| compound | system | method | remark | result |
|---|---|---|---|---|
| amorphous In-Ga oxide (In:Ga = 1:1) | O atom (bonded to 3 Ga at 1.88 to 1.94 Å), defect-free, quenched sample 5 | LAK on r²SCAN geometries | such values missed their lab check; a learned potential made the glass | quadrupole coupling C_Q of ¹⁷O 4.36 MHz |
| wurtzite beryllium oxide | Hf at the Be position (HfBe), charge state +2 | PBEsol (partly with r²SCAN force constants) + T-matrix | not checked against measurements; the defect's scattering is probably a little low; a charged defect's resonance can depend on the cell's size; rough, as a distortion around the defect is nearly unstable | lowest resonant phonon-scattering frequency (sharp or broad, from the scattering phase shifts) 2.5 THz |
| reaction SiH3N(CH3)2* → SiH2N(CH3)2* + H* on Si-terminated CoSi2(111) precovered with 3.6 N(CH3)2 per nm² | surface cell area 1.12 nm² | harmonic transition-state theory on optB88-vdW//rev-vdW-DF2 | the same calculation in rev-vdW-DF2 missed its lab check on clean surfaces' barriers; may be too fast, as any rise to the separated fragments isn't counted | log10 of the forward rate constant in s⁻¹ (200 °C) 3.7; log10 of the forward rate constant in s⁻¹ (300 °C) 5.0; log10 of the forward rate constant in s⁻¹ (400 °C) 6.0; log10 of the reaction probability per collision from the gas (300 °C, if the layer doesn't block it) -6.5 |
| non-crystalline In-Zn oxide of metal composition In:Zn = 1:5 | Zn atom (bonded to 4 O; 3.04 Å from the defect) at interstitial H (charge -1; as H on metal; nearest metals In at 1.8 Å, Zn at 1.8 Å, Zn at 2.8 Å, Zn at 2.9 Å and Zn at 3.0 Å) | r2SCAN | such values missed their lab check; a learned potential made the glass; usually not the lowest form at this charge | quadrupole coupling C_Q of ⁶⁷Zn -25.8 MHz; field-gradient asymmetry η 0.30 |